DFT results

Q: What does DFT (r2SCAN) give for CaRhIrO6 (P-31c)?
A: The rhodium electric field gradient (EFG) asymmetry parameter is 0.12.

Task: estimate the DFT (r2SCAN) result for BaCa2Ga (P4/mmm).
Answer: barium electric field gradient (EFG) asymmetry parameter 0.00, calcium electric field gradient (EFG) asymmetry parameter 0.00 and gallium electric field gradient (EFG) asymmetry parameter 0.00